First-principles data

| Crystal | Space group | Method | Lowest optical phonon at the zone centre (negative if imaginary) [cm⁻¹] |
|---|---|---|---|
| MgOCl | #12 | rVV10 | -209.9 |